Benchmark for Lu3Ni7B2 (P63/mmc)

Lattice constant c
- calculated, DFT (PBE): 14.2 Å
- measured: 14.18 Å (298 K)

Lattice constant a
- calculated, DFT (PBE): 4.997 Å
- measured: 5.015 Å (298 K)